Q: What does ωB97X-D3(BJ) give for the transition state of the gas-phase oxidative addition MoCp2 + SiH2Cl2 → MoH(SiHCl2)Cp2 (singlet reaction channel) (remark: spin-contaminated)?
A: The Si-H distance (breaking bond) is 1.48 Å, the Si-H Mayer bond order (breaking bond) is 0.83, the Mo-Si distance (forming bond) is 3.29 Å, the Mo-Si Mayer bond order (forming bond) is 0.16, the Mo-H distance (forming bond) is 2.39 Å and the Mo-H Mayer bond order (forming bond) is 0.10.